Computed values

Compound	Symmetry	Functional	Remark	Calculated band gap [eV]
ZrAg₃NaTe₄	P-43m, #215	hybrid DFT (HSE06)	-	2.34
Ca₂Te₂O₇	Cm, #8	DFT (r2SCAN)	-	3.41
Rb3H2I	P-3m1	hybrid DFT (HSE06)	-	4.24
MnK₂Br₄	P2₁/m, #11	r2SCAN+U+rVV10	-	4.25
SnPtBaGe₂	I4mm, #107	hybrid DFT (HSE06)	-	0.00
Cs3AsO4	Pnma	hybrid DFT (HSE06)	-	5.15
KTlHfF6	P-31c	hybrid DFT (HSE06)	-	6.04
GaLa₃I₃	I4₁32, #214	hybrid DFT (HSE06)	-	0.00
MnNa₆I₂Br₆	Fm-3m, #225	hybrid DFT (HSE06)	-	4.78
K2PaPuO6	P4/mmm	r2SCAN+U	-	1.88
DyIBr₂	C2/m, #12	hybrid DFT (HSE06)	4f levels left out	4.16
Ga₂SeO₆	P4₂/mnm, #136	hybrid DFT (HSE06)	-	2.35
MnN₂H₄SO₄	Pccn, #56	hybrid DFT (HSE06)	-	5.26
Rb₂H₆TeO₁₀S	P2₁/c, #14	hybrid DFT (HSE06)	-	5.49
In₂Pd₃La	Pnma, #62	DFT (r2SCAN)	-	0.00
RbLaGeSe4	P21	r2SCAN+rVV10	-	2.01